We ran Boltzmann equation in r²SCAN on Al2SiO5 [Pnnm] (temperature: 600) and found that its r²SCAN-calculated mean κph at 600 K is 5.8 W/(m·K), its smallest principal value of the lattice thermal conductivity tensor at 600 K from the Boltzmann transport equation with r²SCAN is 3.90 W/(m·K), its ratio of largest to smallest principal lattice thermal conductivity at 600 K from the phonon Boltzmann equation at the r²SCAN level is 1.89, its mean relative phonon linewidth at 600 K (BTE, r2SCAN) is 3.95 % and its coherence fraction κC/(κP + κC) at 600 K from r2SCAN BTE calculations is 21.63 %. We ran Boltzmann equation in r²SCAN on YAG (Y3Al5O12) (temperature: 600) and found that its r²SCAN-calculated mean κph at 600 K is 5.1 W/(m·K), its smallest principal value of the lattice thermal conductivity tensor at 600 K from the Boltzmann transport equation with r²SCAN is 5.05 W/(m·K), its ratio of largest to smallest principal lattice thermal conductivity at 600 K from the phonon Boltzmann equation at the r²SCAN level is 1.00, its mean relative phonon linewidth at 600 K (BTE, r2SCAN) is 2.80 % and its coherence fraction κC/(κP + κC) at 600 K from r2SCAN BTE calculations is 28.00 %. When stishovite (SiO2) (temperature: 600) is calculated with Boltzmann equation in r²SCAN, the r²SCAN-calculated mean κph at 600 K is 34.8 W/(m·K), the smallest principal value of the lattice thermal conductivity tensor at 600 K from the Boltzmann transport equation with r²SCAN is 26.75 W/(m·K), the ratio of largest to smallest principal lattice thermal conductivity at 600 K from the phonon Boltzmann equation at the r²SCAN level is 1.90, the mean relative phonon linewidth at 600 K (BTE, r2SCAN) is 1.20 % and the coherence fraction κC/(κP + κC) at 600 K from r2SCAN BTE calculations is 2.00 %. We ran Boltzmann equation in r²SCAN on rhombohedral LaAlO3 (temperature: 600) and found that its r²SCAN-calculated mean κph at 600 K is 5.5 W/(m·K), its smallest principal value of the lattice thermal conductivity tensor at 600 K from the Boltzmann transport equation with r²SCAN is 5.23 W/(m·K), its ratio of largest to smallest principal lattice thermal conductivity at 600 K from the phonon Boltzmann equation at the r²SCAN level is 1.17, its mean relative phonon linewidth at 600 K (BTE, r2SCAN) is 4.60 % and its coherence fraction κC/(κP + κC) at 600 K from r2SCAN BTE calculations is 18.00 %. We ran Boltzmann equation in r²SCAN on monoclinic LaTaO4 [P21/c] (temperature: 600) and found that its r²SCAN-calculated mean κph at 600 K is 1.84 W/(m·K), its smallest principal value of the lattice thermal conductivity tensor at 600 K from the Boltzmann transport equation with r²SCAN is 1.30 W/(m·K), its ratio of largest to smallest principal lattice thermal conductivity at 600 K from the phonon Boltzmann equation at the r²SCAN level is 1.94, its mean relative phonon linewidth at 600 K (BTE, r2SCAN) is 6.30 % and its coherence fraction κC/(κP + κC) at 600 K from r2SCAN BTE calculations is 43.00 %.